- amorphous In-Ga-Zn oxide (In:Ga:Zn = 1:2:1), O atom (neighbours Ga at 1.86 Å (which has 5 O), Zn at 1.91 Å (4 O), In at 2.06 Å (5 O); 2.53 Å from the defect) at an O vacancy (charge +2; the missing O was bonded to 1 In and 2 Ga; nearest metals In at 1.8 Å, Ga at 1.9 Å, Ga at 2.2 Å, Ga at 3.5 Å and Zn at 3.7 Å), 1 eV broadening, energy scale calibrated to ZnO's measured peak: r²SCAN with half a core hole (remark: such values missed their lab check; a learned potential made the glass; includes a lasting rearrangement of the glass) O K-edge XANES onset energy at σ = 0.25 Mb 531.40 eV, intensity-weighted mean energy of the O K-edge absorption (528–548 eV) 539.24 eV, energy of the 1st of 6 peaks in the oxygen K-edge X-ray absorption spectrum 534.3 eV, O K-edge photoabsorption peak location (no. 2 of 6) 536.5 eV, O K-edge photoabsorption peak location (no. 3 of 6) 538.4 eV, O K-edge XAS peak position (4th of 6 peaks) 541.4 eV
- bare tungsten(110), reaction Hf(MeCp)2Me(OMe) → C14H19HfO* + H* (by C-H scission; Hf(MeCp)2Me(OMe) = methoxo(methyl)bis(methylcyclopentadienyl)hafnium) at a full inhibitor layer of 3-hexyne (bound by hexyne → C6H9* + ½ H2; 3.4 per nm²), less one molecule per cell,, 1.48 nm² periodic slab model: rev-vdW-DF2//r²SCAN+rVV10 (remark: not checked against measurements; an unconfirmed saddle) apparent activation energy relative to the separated reactants 0.35 eV, activation energy from the adsorbed state 1.17 eV, transition-state energy difference between the inhibited and uninhibited surfaces (inhibited − uninhibited, each at its best site) 2.74 eV
- zinc-blende gallium monoarsenide, chromium atom occupying a gallium lattice site, defect density 1e20 cm-3, -1 charge state, 4 unpaired spins, electron-phonon scattering not included: r²SCAN + T-matrix and Boltzmann transport (remark: this method missed its lab check on dopants that give free carriers; leaves out scattering by the defect's spin or reorientation; rough, as its electronic state depends on the k-points; sensitive to a small gap between the defect's levels) lattice thermal conductivity at room temperature with defect scattering from the mass difference only 41.2 W/m-K
- splitting of SiCl$_2$CH$_2$CHCH$_2$* into CH$_2$CHCH$_2$* and SiCl$_2$* on the NiSi$_2$(111) surface with silicon as the outermost layer: rev-vdW-DF2 (remark: not checked against measurements) ΔE$_{rxn}$ (species adsorbed separately) 0.53 eV